Computed values

ωB97M-V/SMD//B3LYP-D4 predicts that the aqueous cleavage of the Si-O bond of SiF3-OSO2OH (a cluster model of SiO2 in sulfuric acid) by HF (3 added explicit waters, c(etchant) = 1 mol/L, along the associative path) (remark: this method missed its lab check) has a free energy of activation ΔG<sub>act</sub> (25 °C, max. rise from reactants or any prior minimum) of 19.3 kJ/mol and a log10(k<sub>Eyring</sub>/s⁻¹) per bond at 25 °C with 1 mol/L etchant of 9.4.

PBE0-D3(BJ)/SMD//B3LYP-D4 gives Si-Ge bond breaking by HF<sub>2</sub>⁻(aq) in SiGe modeled as a Si(GeH<sub>3</sub>)(OH)<sub>2</sub>-GeH<sub>3</sub> cluster (3 added explicit waters, c(etchant) = 1 mol/L, along the associative path) (remark: this method missed its lab check; ωB97M-V's barriers for Ge and SiGe are far above those from measured etch rates) a free energy of activation ΔG<sub>act</sub> (25 °C, max. rise from reactants or any prior minimum) of 56.3 kJ/mol and a log10(k<sub>Eyring</sub>/s⁻¹) per bond at 25 °C with 1 mol/L etchant of 2.9.

r²SCAN-D4/SMD//B3LYP-D4 predicts that Si–O cleavage by H<sub>3</sub>PO<sub>4</sub> at SiF<sub>2</sub>-O in the SiF<sub>2</sub>O(SiH<sub>2</sub>O)<sub>2</sub> ring (strained-SiO<sub>2</sub> cluster model, aqueous) (plus 3 explicit H2O, etchant conc. 1 M, proceeding associatively on a path other than the lowest found) (remark: this method missed its lab check) has a free energy of activation ΔG<sub>act</sub> (25 °C, max. rise from reactants or any prior minimum) of 37.7 kJ/mol.

PBE0-D3(BJ)/SMD//B3LYP-D4 predicts that the aqueous cleavage of the Ge-Si bond of Ge(SiH3)(OH)2-SiH3 (a cluster model of SiGe) by water (helped by ethylenediamine) (3 further explicit waters, etchant at 1 mol/L, associative path) (remark: this method missed its lab check; ωB97M-V's barriers for Ge and SiGe are far above those from measured etch rates) has a free energy of activation ΔG<sub>act</sub> (25 °C, max. rise from reactants or any prior minimum) of 89.7 kJ/mol and a log10(k<sub>Eyring</sub>/s⁻¹) per bond at 25 °C with 1 mol/L etchant of -2.9.

r²SCAN-D4/SMD//B3LYP-D4 predicts that the aqueous cleavage of the Si-H bond of Si(OSiH3)(SiH3)(OH)-H (a cluster model of silicon with oxygen) by HF (3 further explicit waters, etchant at 1 mol/L, an alternative to the lowest path found, associative path) (remark: this method missed its lab check) has a free energy of activation ΔG<sub>act</sub> (25 °C, max. rise from reactants or any prior minimum) of 47.7 kJ/mol.

r²SCAN-D4/SMD//B3LYP-D4 gives water-induced Ga–As bond scission in aqueous Ga(OH)<sub>2</sub>(H<sub>2</sub>O)-AsH<sub>2</sub> (a molecular model of GaAs) (extra explicit H2O: 2, medium: pure water, reaction: hydrolysis) (remark: this method missed its lab check; the metal has fewer neighbors than in many solids, so may react far more easily than its film; the metal may hold too few waters; ωB97M-V's barriers on metals are below measured ones) a free energy of activation ΔG<sub>act</sub> (25 °C, max. rise from reactants or any prior minimum) of 66.4 kJ/mol and a log10 of the per-bond transition state theory rate in s⁻¹ at 25 °C in pure H2O of 1.2.

ωB97M-V/SMD//B3LYP-D4 predicts that the aqueous cleavage of the In-O bond of In(OH)2(H2O)-OSi(OH)3 (a cluster model of a silicate of In) by acid hydrolysis with H3O⁺ (1 M etchant, +3 explicit H2O, hydrolytic cleavage) (remark: this method missed its lab check; the metal has fewer neighbors than in many solids, so may react far more easily than its film; the metal may hold too few waters; ωB97M-V's barriers on metals are below measured ones; forms with a further bridge, which can be much lower, were left out) has a free energy of activation ΔG<sub>act</sub> (25 °C, max. rise from reactants or any prior minimum) of 42.2 kJ/mol and a log10(k<sub>Eyring</sub>/s⁻¹) per bond at 25 °C with 1 mol/L etchant of 5.4.

PBE0-D3(BJ)/SMD//B3LYP-D4 gives the reaction of the silicon oxynitride model cluster Si(NHSiH<sub>3</sub>)(OSiH<sub>3</sub>)(OH)-NHSiH<sub>3</sub> with aqueous F⁻ to break the Si–N bond (plus 3 explicit H2O, etchant conc. 1 M, proceeding associatively on a path other than the lowest found) (remark: this method missed its lab check; ωB97M-V's Si-N barriers are far below those from measured etch rates) a free energy of activation ΔG<sub>act</sub> (25 °C, max. rise from reactants or any prior minimum) of 69.9 kJ/mol.

PBE0-D3(BJ)/SMD//B3LYP-D4 predicts that the aqueous cleavage of the Si-N bond of Si(NH2)3-NHSiH3 (a cluster model of silicon nitride) by NH2OH (by its O) (3 further explicit waters, etchant at 1 mol/L, associative path) (remark: this method missed its lab check; ωB97M-V's Si-N barriers are far below those from measured etch rates) has a free energy of activation ΔG<sub>act</sub> (25 °C, max. rise from reactants or any prior minimum) of 63.6 kJ/mol and a log10(k<sub>Eyring</sub>/s⁻¹) per bond at 25 °C with 1 mol/L etchant of 1.6.

PBE0-D3(BJ)/SMD//B3LYP-D4 predicts that Si-N bond breaking by H2O (aqueous, Si3N4 cluster model Si(OH)<sub>3</sub>-NHSiH<sub>3</sub>) (3 additional explicit water molecules, pure water, associative mechanism) (remark: this method missed its lab check; ωB97M-V's Si-N barriers are far below those from measured etch rates) has a free energy of activation ΔG<sub>act</sub> (25 °C, max. rise from reactants or any prior minimum) of 83.7 kJ/mol and a log10 of the per-bond transition state theory rate in s⁻¹ at 25 °C in pure H2O of -1.9.

ωB97M-V/C-PCM//B3LYP-D4 gives Ge-O bond cleavage in GeH<sub>3</sub>-OH by H<sub>3</sub>PO<sub>4</sub> in aqueous solution (plus 3 explicit H2O, etchant conc. 1 M, proceeding associatively on a path other than the lowest found) (remark: this method missed its lab check; rough, as a constrained structure stands in for a saddle; a structure keeps a stray imaginary mode) a free energy of activation ΔG<sub>act</sub> (25 °C, max. rise from reactants or any prior minimum) of 63.9 kJ/mol.

PBE0-D3(BJ)/SMD//B3LYP-D4 gives F⁻-mediated splitting of GeH<sub>3</sub>-SiH<sub>3</sub> (SiGe model cluster) at its Ge–Si bond under aqueous conditions (1 M etchant, +3 explicit H2O, direct reaction, no adduct formed) (remark: this method missed its lab check; ωB97M-V's barriers for Ge and SiGe are far above those from measured etch rates) a free energy of activation ΔG<sub>act</sub> (25 °C, max. rise from reactants or any prior minimum) of 163.5 kJ/mol and a log10(k<sub>Eyring</sub>/s⁻¹) per bond at 25 °C with 1 mol/L etchant of -15.8.

r²SCAN-D4/SMD//B3LYP-D4 gives the wet chemical oxidation of the Ga-As bond in GaAs (cluster model GaCl<sub>2</sub>(H<sub>2</sub>O)-AsH<sub>2</sub>) by aqueous H<sub>2</sub>O<sub>2</sub> (3 extra explicit H2O, [etchant] = 1 M, multistep oxidation, not the lowest path found) (remark: this method missed its lab check; the metal has fewer neighbors than in many solids, so may react far more easily than its film; the metal may hold too few waters; ωB97M-V's barriers on metals are below measured ones) a free energy of activation ΔG<sub>act</sub> (25 °C, max. rise from reactants or any prior minimum) of 43.9 kJ/mol.

PBE0-D3(BJ)/SMD//B3LYP-D4 gives the aqueous oxidation of the Si-H bond of Si-H at a corner of a ten-atom cage cut from silicon and capped with H, as on a (111) face (a cluster model of silicon) by peracetic acid (+3 explicit H2O, 1 M etchant, 1-step oxidation) (remark: this method missed its lab check; B3LYP-D4 and ωB97M-V disagree, so the saddle may be misplaced) a free energy of activation ΔG<sub>act</sub> (25 °C, max. rise from reactants or any prior minimum) of 104.9 kJ/mol and a log10(k<sub>Eyring</sub>/s⁻¹) per bond at 25 °C with 1 mol/L etchant of -5.6.

ωB97M-V/SMD//B3LYP-D4 predicts that the aqueous cleavage of the Si-H bond of Si(SiH3)3-H (a cluster model of silicon) by HO2⁻ (keeping its O-O bond) (3 added explicit waters, c(etchant) = 1 mol/L, along the associative path) (remark: this method missed its lab check) has a free energy of activation ΔG<sub>act</sub> (25 °C, max. rise from reactants or any prior minimum) of 83.9 kJ/mol, a log10(k<sub>Eyring</sub>/s⁻¹) per bond at 25 °C with 1 mol/L etchant of -1.9 and a log_10 of the per-bond second-order Eyring rate constant (M⁻¹ s⁻¹) at 25 °C in the dilute limit of -1.9.

r²SCAN-D4/SMD//B3LYP-D4 predicts that the aqueous oxidation of the Si-Si bond of SiH2F-SiH3 (a cluster model of silicon) by H2O2 (3 further explicit waters, etchant at 1 mol/L, multistep oxidation) (remark: this method missed its lab check) has a free energy of activation ΔG<sub>act</sub> (25 °C, max. rise from reactants or any prior minimum) of 38.5 kJ/mol and a log10(k<sub>Eyring</sub>/s⁻¹) per bond at 25 °C with 1 mol/L etchant of 6.0.

ωB97M-V/C-PCM//B3LYP-D4 predicts that the oxidation of the Si–H bond in SiH<sub>3</sub>-H by HO<sub>2</sub>⁻ in water (reactants plus 3 explicit H2O, etchant conc. 1 M, multistep oxidative route) (remark: this method missed its lab check) has a free energy of activation ΔG<sub>act</sub> (25 °C, max. rise from reactants or any prior minimum) of 75.7 kJ/mol and a log10(k<sub>Eyring</sub>/s⁻¹) per bond at 25 °C with 1 mol/L etchant of -0.5.

ωB97M-V/C-PCM//B3LYP-D4 predicts that the Ge-Si oxidation reaction of GeH(SiH<sub>3</sub>)<sub>2</sub>-SiH<sub>3</sub> (a molecular model of SiGe) with aqueous peroxyacetic acid (+3 explicit H2O, 1 M etchant, 1-step oxidation) (remark: this method missed its lab check; ωB97M-V's barriers for Ge and SiGe are far above those from measured etch rates) has a free energy of activation ΔG<sub>act</sub> (25 °C, max. rise from reactants or any prior minimum) of 130.8 kJ/mol and a log10(k<sub>Eyring</sub>/s⁻¹) per bond at 25 °C with 1 mol/L etchant of -10.1.

r²SCAN-D4/SMD//B3LYP-D4 predicts that the aqueous reaction Si(NH<sub>2</sub>)<sub>2</sub>(OH)-NHSiH<sub>3</sub> + OH⁻ (Si–N scission, SiN_x cluster model) (no further explicit waters, etchant at 1 mol/L, associative path) (remark: this method missed its lab check; with so few waters the separated reactants lie too high, so the etchant seems too reactive; ωB97M-V's Si-N barriers are far below those from measured etch rates) has a free energy of activation ΔG<sub>act</sub> (25 °C, max. rise from reactants or any prior minimum) of 70.3 kJ/mol and a log10(k<sub>Eyring</sub>/s⁻¹) per bond at 25 °C with 1 mol/L etchant of 0.5.

LC-ωPBE-D3(BJ)/SMD//B3LYP-D4 predicts that aqueous-phase Si–N bond cleavage by H2O, aided by F⁻, in the SiN_x model cluster Si(OH)<sub>3</sub>-NHSiH<sub>3</sub> (1 M etchant, +3 explicit H2O, direct reaction, no adduct formed) (remark: this method missed its lab check; ωB97M-V's Si-N barriers are far below those from measured etch rates) has a free energy of activation ΔG<sub>act</sub> (25 °C, max. rise from reactants or any prior minimum) of 79.3 kJ/mol and a log10(k<sub>Eyring</sub>/s⁻¹) per bond at 25 °C with 1 mol/L etchant of -1.1.

LC-ωPBE-D3(BJ)/SMD//B3LYP-D4 predicts that Ge-H oxidation of GeH(GeH<sub>3</sub>)<sub>2</sub>-H (Ge cluster model) by H<sub>2</sub>O<sub>2</sub>(aq) (no further explicit waters, etchant at 1 mol/L, one-step oxidation) (remark: this method missed its lab check; a closed shell was kept, though an open one is lower; B3LYP-D4 and ωB97M-V disagree, so the saddle may be misplaced; ωB97M-V's barriers for Ge and SiGe are far above those from measured etch rates) has a free energy of activation ΔG<sub>act</sub> (25 °C, max. rise from reactants or any prior minimum) of 186.7 kJ/mol and a log10(k<sub>Eyring</sub>/s⁻¹) per bond at 25 °C with 1 mol/L etchant of -19.9.

ωB97M-V/C-PCM//B3LYP-D4 gives the hydrolytic cleavage of Si(OSiH<sub>3</sub>)<sub>2</sub>(CH<sub>3</sub>)-OSiH<sub>3</sub> (model cluster for low-k SiOCH) at its Si–O bond with the aid of H<sub>2</sub>SO<sub>4</sub> in aqueous medium (1 M pre-complexed etchant, +3 explicit H2O, associative route) (remark: this method missed its lab check) a free energy of activation ΔG<sub>act</sub> (25 °C, max. rise from reactants or any prior minimum) of 83.4 kJ/mol and a log10(k<sub>Eyring</sub>/s⁻¹) per bond at 25 °C with 1 mol/L pre-associated etchant of -1.8.

r²SCAN-D4/SMD//B3LYP-D4 gives the aqueous reaction in which a water molecule, assisted by NH<sub>3</sub>, cleaves the Si-F bond of Si(OH)<sub>3</sub>-F (plus 3 explicit H2O, etchant conc. 1 M, proceeding associatively on a path other than the lowest found) (remark: this method missed its lab check) a free energy of activation ΔG<sub>act</sub> (25 °C, max. rise from reactants or any prior minimum) of 31.2 kJ/mol.

ωB97M-V/C-PCM//B3LYP-D4 gives hydrolysis of WO<sub>2</sub>(OH)–OWO<sub>2</sub>OH (a cluster mimicking WO<sub>3</sub>) at the W–O bond promoted by NH<sub>3</sub>(aq) (1 M etchant, +3 explicit H2O, hydrolytic cleavage) (remark: this method missed its lab check; the metal has fewer neighbors than in many solids, so may react far more easily than its film; the metal may hold too few waters; ωB97M-V's barriers on metals are below measured ones; forms with a further bridge, which can be much lower, were left out) a free energy of activation ΔG<sub>act</sub> (25 °C, max. rise from reactants or any prior minimum) of 61.0 kJ/mol and a log10(k<sub>Eyring</sub>/s⁻¹) per bond at 25 °C with 1 mol/L etchant of 2.1.

ωB97M-V/C-PCM//B3LYP-D4 predicts that water attack facilitated by HF(aq) on the SiN_x model cluster Si(NH<sub>2</sub>)<sub>3</sub>-NH<sub>2</sub> with rupture of the Si–N bond (3 added explicit waters, c(etchant) = 1 mol/L, along the associative path) (remark: this method missed its lab check; ωB97M-V's Si-N barriers are far below those from measured etch rates) has a ΔG‡ at 25 °C (maximum rise in G from the reactants or any prior on- or off-path minimum) of 69.2 kJ/mol and a log10(k<sub>Eyring</sub>/s⁻¹) per bond at 25 °C with 1 mol/L etchant of 0.7.

PBE0-D3(BJ)/SMD//B3LYP-D4 predicts that the Si-O hydrolysis step in acidic wet etching of SiO<sub>2</sub> (modeled by the Si(OSiH<sub>3</sub>)<sub>3</sub>-OSiH<sub>3</sub> cluster) with aqueous H<sub>3</sub>O⁺ (+3 explicit H2O, 1 M etchant, associative route, 2nd alternative to the lowest route found) (remark: this method missed its lab check; probably too high, as the hydronium must stay beside the bond) has a free energy of activation ΔG<sub>act</sub> (25 °C, max. rise from reactants or any prior minimum) of 103.2 kJ/mol.

r²SCAN-D4/SMD//B3LYP-D4 predicts that HF-induced splitting of In(OH)<sub>2</sub>(H<sub>2</sub>O)-NHIn(OH)<sub>2</sub>(H<sub>2</sub>O) (InN model cluster) at its In–N bond under aqueous conditions (3 additional explicit water molecules, 1 M etchant, pathway in which the metal first binds the incoming group) (remark: this method missed its lab check; the metal has fewer neighbors than in many solids, so may react far more easily than its film; the metal may hold too few waters; ωB97M-V's barriers on metals are below measured ones; forms with a further bridge, which can be much lower, were left out) has a free energy of activation ΔG<sub>act</sub> (25 °C, max. rise from reactants or any prior minimum) of 73.1 kJ/mol and a log10(k<sub>Eyring</sub>/s⁻¹) per bond at 25 °C with 1 mol/L etchant of 0.0.

ωB97M-V/C-PCM//B3LYP-D4 gives aqueous-phase Si–H hydrolysis of SiH<sub>3</sub>-H by H2O (pure water, 3 explicit water molecules added, direct reaction, no adduct formed) (remark: this method missed its lab check) a free energy of activation ΔG<sub>act</sub> (25 °C, max. rise from reactants or any prior minimum) of 137.9 kJ/mol and a log10 of the per-bond transition state theory rate in s⁻¹ at 25 °C in pure H2O of -11.4.

LC-ωPBE-D3(BJ)/SMD//B3LYP-D4 gives the aqueous cleavage of the Si-As bond of SiH2(OH)-AsH2 (a cluster model of arsenic-doped silicon) by OH⁻ (3 added explicit waters, c(etchant) = 1 mol/L, along the associative path) (remark: this method missed its lab check) a free energy of activation ΔG<sub>act</sub> (25 °C, max. rise from reactants or any prior minimum) of 54.3 kJ/mol and a log10(k<sub>Eyring</sub>/s⁻¹) per bond at 25 °C with 1 mol/L etchant of 3.3.

ωB97M-V/SMD//B3LYP-D4 gives Sc-O bond breaking by OH⁻(aq) in Sc<sub>2</sub>O<sub>3</sub> modeled as a Sc(OH)F(H<sub>2</sub>O)-OSc(OH)<sub>2</sub>(H<sub>2</sub>O) cluster (1 M etchant, +3 explicit H2O, hydrolytic cleavage) (remark: this method missed its lab check; the metal has fewer neighbors than in many solids, so may react far more easily than its film; the metal may hold too few waters; ωB97M-V's barriers on metals are below measured ones; forms with a further bridge, which can be much lower, were left out) a free energy of activation ΔG<sub>act</sub> (25 °C, max. rise from reactants or any prior minimum) of 46.8 kJ/mol and a log10(k<sub>Eyring</sub>/s⁻¹) per bond at 25 °C with 1 mol/L etchant of 4.6.

PBE0-D3(BJ)/SMD//B3LYP-D4 gives the aqueous cleavage of the Si-C bond of Si(OH)3-CH2NH2 (a cluster model of a low-k film, as made or after a plasma) by OH⁻ (3 added explicit waters, c(etchant) = 1 mol/L, along the associative path) (remark: this method missed its lab check) a free energy of activation ΔG<sub>act</sub> (25 °C, max. rise from reactants or any prior minimum) of 109.0 kJ/mol and a log10(k<sub>Eyring</sub>/s⁻¹) per bond at 25 °C with 1 mol/L etchant of -6.3.

ωB97M-V/SMD//B3LYP-D4 predicts that the aqueous reaction Si(OH)<sub>3</sub>-NH<sub>2</sub> + OH⁻ (Si–N scission, SiN_x cluster model) (1 further explicit water, etchant at 1 mol/L, associative path) (remark: this method missed its lab check; with so few waters the separated reactants lie too high, so the etchant seems too reactive; ωB97M-V's Si-N barriers are far below those from measured etch rates) has a free energy of activation ΔG<sub>act</sub> (25 °C, max. rise from reactants or any prior minimum) of 46.7 kJ/mol, a log10(k<sub>Eyring</sub>/s⁻¹) per bond at 25 °C with 1 mol/L etchant of 4.6 and a log_10 of the per-bond second-order Eyring rate constant (M⁻¹ s⁻¹) at 25 °C in the dilute limit of 7.9.